According to hybrid DFT (HSE06), an O vacancy with added F near the interface of monoclinic HfO2(001) on amorphous SiO2 (d = 1.5 Å from interface 1 into m-HfO2) (remark: one site in one model; a lower state of another sort isn't counted; not checked against measurements) has a binding energy (positive if bound) relative to interstitial F 3.4 Å into the monoclinic HfO2 (Fermi level at the VBM of monoclinic HfO2) of 4.54 eV and a binding energy (positive if bound) relative to interstitial F 3.4 Å into the monoclinic HfO2 (Fermi level at mid-gap of monoclinic HfO2) of 4.54 eV.